Formula	Symmetry	Functional	Remark	Result
Zn3Ga5	R-3m	r2SCAN	-	second-order elastic constant C11 83.4 GPa; second-order elastic constant C12 52.1 GPa; second-order elastic constant C13 50.0 GPa; second-order elastic constant C33 164 GPa; second-order elastic constant C44 31.4 GPa; second-order elastic constant C14 -0.5 GPa
NaBaBO3	C2/m	r2SCAN	-	second-order elastic constant C46 -6.0 GPa
monoclinic V8Mo3	C2/m, No. 12	r2SCAN	-	second-order elastic constant C44 54.4 GPa; second-order elastic constant C55 74.0 GPa; second-order elastic constant C66 47.1 GPa; second-order elastic constant C15 5.4 GPa; second-order elastic constant C25 -27.3 GPa; second-order elastic constant C35 18.2 GPa
monoclinic La2RuZn2	C2/m, No. 12	r2SCAN	-	second-order elastic constant C11 77.7 GPa; second-order elastic constant C12 46.9 GPa; second-order elastic constant C13 38.7 GPa; second-order elastic constant C22 87.4 GPa; second-order elastic constant C23 43.6 GPa; second-order elastic constant C33 87.2 GPa
ScHfNi4Ga2	P-6m2	r2SCAN	-	second-order elastic constant C11 255 GPa; second-order elastic constant C12 123 GPa; second-order elastic constant C13 96.8 GPa; second-order elastic constant C33 222 GPa; second-order elastic constant C44 55.0 GPa
CaCoF4	I4/mcm	r2SCAN+U	elastically unstable	second-order elastic constant C11 134 GPa; second-order elastic constant C12 28.3 GPa; second-order elastic constant C13 41.7 GPa; second-order elastic constant C33 179 GPa; second-order elastic constant C44 -15.1 GPa; second-order elastic constant C66 35.3 GPa
tetragonal LaRh2GeSb	P4/nmm, No. 129	r2SCAN	-	second-order elastic constant C11 198 GPa; second-order elastic constant C12 82.2 GPa; second-order elastic constant C13 108 GPa; second-order elastic constant C33 194 GPa; second-order elastic constant C44 57.1 GPa; second-order elastic constant C66 25.5 GPa
orthorhombic TlSnPS4	Pna21, No. 33	r2SCAN+rVV10	-	second-order elastic constant C11 36.4 GPa; second-order elastic constant C12 26.0 GPa; second-order elastic constant C13 10.1 GPa; second-order elastic constant C22 37.4 GPa; second-order elastic constant C23 11.5 GPa; second-order elastic constant C33 46.6 GPa